Simulation summary

Crystal  Space group  Method  D_calc [g/cm³]  Formation energy ΔEcp relative to the most competing phases [meV/atom]  Cohesive energy per atom [eV per atom]
P₄O₉ (tetraphosphorus nonaoxide)  R3  DFT-PBE  1.77  20  5.08
NaMoF₄  C2/c  DFT-r2SCAN  4.10  20  4.44